Formula	Space group	System	Functional	Remark	Result
2H-WSe2	-	pair made of nitrogen at the selenium position and phosphorus at the selenium position (NSe–PSe), 2H polytype, at the measured lattice, charge 0, atom: W with 1 N at 1.98 Å, 1 P at 2.43 Å and 4 Se at 2.55 to 2.58 Å, 2.0 Å from the defect	PBEsol ΔSCF on r2SCAN geometries	such values missed their lab check, which had only other elements	W 4f core-level shift relative to the perfect crystal -0.02 eV
monoclinic Ga1 In1 O4 Zn1	P2/m, monoclinic	pair made of magnesium at the zinc position and tungsten at the indium position (MgZn–WIn), Ga and Zn ordered in rows, charge +3, on the In site with 6 O at 2.15 to 2.21 Å, atom: W with 6 O at 1.87 to 2.05 Å, part of the defect	HSE06 ΔSCF on r2SCAN geometries	such values missed their lab check, which had only other elements	ΔE_B(W 4f) relative to W_Ga (q = +3) -0.34 eV